Task: estimate the r2SCAN result for the (031) surface of copper silicide Cu13Si2 (P-1, No. 2) (remark: on (031), C next to Cu, O to Cu and Si, at a higher saddle than the lowest, with the bond at 1.61 Å).
Answer: transition-state energy ETS for dissociative adsorption of CO2 (r²SCAN) 0.79 eV

Task: estimate the r2SCAN result for the (110) surface of gallium antimonide (GaSb) (remark: on (110), next to Ga, at a higher saddle than the lowest, with the bond at 1.30 Å).
Answer: transition-state energy ETS for dissociative adsorption of CO2 (r²SCAN) 1.95 eV